{"formula": "monoclinic Ga2O3", "case": "interstitial gallium, charge +2, spin 1/2, about Cs symmetry, nucleus: O with 3 Ga at 1.85 to 1.98 Å, 2.94 Å from the atom with the most spin, mean of 2 alike", "xc": "HSE06 hybrid DFT", "remark": "this charge is never the stable one", "¹⁷O HFC principal value Aii (lowest in magnitude) [MHz]": -75.1, "principal component of A(¹⁷O) with the second-largest magnitude [MHz]": -75.3, "¹⁷O A-tensor eigenvalue of largest magnitude [MHz]": -115, "core-polarisation term of the isotropic ¹⁷O HFCC [MHz]": 9.54}
{"formula": "wurtzite ZnO", "sg": "P63mc", "case": "vacancy of Zn, charge 0, spin 1, about Cs symmetry, nucleus: O with 4 Zn at 1.95 to 1.99 Å, 3.02 Å from the atom with the most spin, mean of 2 alike", "xc": "HSE06 hybrid DFT", "¹⁷O HFC principal value Aii (lowest in magnitude) [MHz]": 0.99, "principal component of A(¹⁷O) with the second-largest magnitude [MHz]": 1.04, "¹⁷O A-tensor eigenvalue of largest magnitude [MHz]": -8.10, "core-polarisation term of the isotropic ¹⁷O HFCC [MHz]": 2.54}
{"formula": "monoclinic HfO2", "sg": "P21/c", "case": "cobalt on the hafnium site, charge 0, spin 5/2, about C1 symmetry, nucleus: O with 2 Hf at 2.01 to 2.02 Å and 1 Co at 2.06 Å, 2.06 Å from the atom with the most spin", "xc": "HSE06 hybrid DFT", "remark": "a lower, rearranged state exists", "¹⁷O HFC principal value Aii (lowest in magnitude) [MHz]": -6.16, "principal component of A(¹⁷O) with the second-largest magnitude [MHz]": -7.00, "¹⁷O A-tensor eigenvalue of largest magnitude [MHz]": -19.6, "core-polarisation term of the isotropic ¹⁷O HFCC [MHz]": 3.63}
{"formula": "HfZrO4", "sg": "Pc", "case": "Fe on Hf's site, polar orthorhombic phase, Hf and Zr in alternate (001) planes, charge 0, spin 3, about C1 symmetry, nucleus: O with 1 Fe at 2.07 Å, 1 Hf at 2.11 Å and 2 Zr at 2.13 to 2.25 Å, 2.07 Å from the atom with the most spin", "xc": "HSE06 hybrid DFT", "remark": "a lower, rearranged state exists", "¹⁷O HFC principal value Aii (lowest in magnitude) [MHz]": -5.43, "principal component of A(¹⁷O) with the second-largest magnitude [MHz]": -6.37, "¹⁷O A-tensor eigenvalue of largest magnitude [MHz]": -14.4, "core-polarisation term of the isotropic ¹⁷O HFCC [MHz]": 2.37}
{"formula": "HfSiO4", "sg": "I41/amd", "case": "vacancy on the silicon sublattice, charge -2, spin 1, about C2 symmetry, nucleus: O with 2 Hf at 1.93 to 1.98 Å, 2.58 Å from the atom with the most spin, mean of 2 alike", "xc": "HSE06 hybrid DFT", "remark": "this charge is never the stable one", "¹⁷O HFC principal value Aii (lowest in magnitude) [MHz]": -4.49, "principal component of A(¹⁷O) with the second-largest magnitude [MHz]": -6.44, "¹⁷O A-tensor eigenvalue of largest magnitude [MHz]": -11.8, "core-polarisation term of the isotropic ¹⁷O HFCC [MHz]": 2.30}
{"formula": "A-type La2O3", "case": "aluminum on the lanthanum site, charge +1, spin 1/2, about Cs symmetry, nucleus: O with 1 Al at 1.80 Å and 3 La at 2.53 to 2.72 Å, 3.01 Å from the atom with the most spin, mean of 2 alike", "xc": "HSE06 hybrid DFT", "¹⁷O HFC principal value Aii (lowest in magnitude) [MHz]": 1.58, "principal component of A(¹⁷O) with the second-largest magnitude [MHz]": 1.81, "¹⁷O A-tensor eigenvalue of largest magnitude [MHz]": -16.0, "core-polarisation term of the isotropic ¹⁷O HFCC [MHz]": 4.87}
{"formula": "corundum (Al2O3)", "case": "interstitial oxygen, charge -1, spin 1/2, about C2 symmetry, nucleus: O with 4 Al at 1.82 to 1.99 Å, 2.16 Å from the atom with the most spin, mean of 2 alike", "xc": "HSE06 hybrid DFT", "remark": "this charge is never the stable one", "¹⁷O HFC principal value Aii (lowest in magnitude) [MHz]": -20.7, "principal component of A(¹⁷O) with the second-largest magnitude [MHz]": -20.7, "¹⁷O A-tensor eigenvalue of largest magnitude [MHz]": -41.6, "core-polarisation term of the isotropic ¹⁷O HFCC [MHz]": 5.17}
{"formula": "alpha-quartz SiO2", "sg": "P3221", "case": "Os on Si's site, charge +1, spin 1/2, about C2 symmetry, nucleus: O with 2 Si at 1.60 to 1.63 Å, 3.47 Å from the atom with the most spin, mean of 2 alike", "xc": "HSE06 hybrid DFT", "¹⁷O HFC principal value Aii (lowest in magnitude) [MHz]": -0.24, "principal component of A(¹⁷O) with the second-largest magnitude [MHz]": -0.35, "¹⁷O A-tensor eigenvalue of largest magnitude [MHz]": -1.57, "core-polarisation term of the isotropic ¹⁷O HFCC [MHz]": 0.21}